First-principles data

## Cl/α-cristobalite SiO2(101) at a coverage of 4.9 nm⁻², etch step (*O)3SiCl + HF(g) + H2O(g) → (*O)3SiF + HCl(g) + H2O(g) (HF replacing Cl, with H2O as the proton's relay), 1.63 nm² cell
r²SCAN+rVV10 results
length of the new Si-F bond in the product: 1.57 Å

## (2×1)-reconstructed Si(100) carrying one F on every dimer atom, etch step (*Ge)(*Si)(*SiF)SiF + F2(g) → (*Ge)(*Si)SiF2 + *SiF2 (F2 breaking the Si-Si dimer bond; Ge in place of one of the site's Si neighbours), 1.18 nm² cell
r²SCAN+rVV10 results
length of the new Si-F bond in the product (shorter of two): 1.58 Å
length of the new Si-F bond in the product (longer of two): 1.58 Å